Ba [Im-3m]
functional: LDA
bulk modulus: 10 GPa
expt.: bulk modulus 9.81 GPa

CHfNTi [No. 156]
functional: GGA-PBEsol
bulk modulus: 258 GPa